CsHSe in R3m, (11-20) surface, 8.4 Å thick
functional: DFT-HSE06
remark: doubtful: it includes the strain energy of another functional's geometry
specific surface energy: 0.14 J/m²

VMo<sub>3</sub> in Immm, (010) surface, 8.7 Å thick
functional: r²SCAN+SOC
specific surface energy: 3.02 J/m²